r²SCAN on HSE06 geometries run on monoclinic hafnium oxide, point defect Pd_Hf, charge +2, spin 1, about C1 symmetry, nucleus: Pd with 6 O at 1.94 to 2.10 Å, part of the defect, 2.0 Å from the atom with the most spin (remark: transition-metal guests' couplings missed their lab check; the orbital term is left out, and may be large) finished: axial term (A∥ − a)/2 of the hyperfine interaction with the palladium-105 nucleus = 3.31 MHz